According to HSE06, As4 Cd1 Ge1 Pb1 Zn1 in #5 has a calculated energy gap of 0.00 eV.